DFT results

## W2Mo2S7Te [P3m1], +2.25% biaxial strain in the (0001) plane, other dimensions held
PET-OMAD-S+D3(BJ) (machine-learned potential) results
strain energy: 15.40 meV atom⁻¹
average in-plane stress (tensile positive): 6.142 GPa

## Ag$_{9}$AuIn$_{2}$ [Cmmm], ε$_{biax}$ = +2.4% in the (001) plane, all other strains zero
PET-OMAD-S (machine-learned potential) results
strain energy: 12.95 meV atom⁻¹
average in-plane stress (tensile positive): 4.589 GPa

## AsIn$_{2}$P [P$\bar{4}$m2], +3% strain along the [100] axis, no transverse cell relaxation
MACE-MPA-0 (machine-learned potential) results
strain energy: 7.538 meV atom⁻¹
longitudinal stress in uniaxial tension (+) or compression (−): 2.792 GPa

## TaNb3AsP3 [Pmm2], +1.5% uniaxial strain along [100]
MACE-MPA-0 (machine-learned potential) results
strain energy: 3.002 meV atom⁻¹
longitudinal stress in uniaxial tension (+) or compression (−): 3.972 GPa

## AuPb$_{4}$Rh [I422], +1.6% strain along the [110] axis, no transverse cell relaxation
PET-OMAD-S (machine-learned potential) results
strain energy: 1.844 meV atom⁻¹
longitudinal stress in uniaxial tension (+) or compression (−): 1.543 GPa

## Sb2Se3 [Pnma], +0.75% uniaxial strain along [010]
MACE-MPA-0+D3(BJ) (machine-learned potential) results
strain energy: 0.189 meV atom⁻¹
longitudinal stress in uniaxial tension (+) or compression (−): 0.284 GPa

## CdO$_{4}$Zn$_{3}$ [Amm2], ε$_{biax}$ = +4.5% in the (001) plane, all other strains zero
SevenNet-l3i5+D3(BJ) (machine-learned potential) results
strain energy: 39.79 meV atom⁻¹
average in-plane stress (tensile positive): 9.788 GPa

## O$_{6}$SnSr$_{2}$Ti [P4/m], -0.75% (110) biaxial strain
PET-OMat-S (machine-learned potential) results
strain energy: 1.511 meV atom⁻¹
average in-plane stress (tensile positive): -2.490 GPa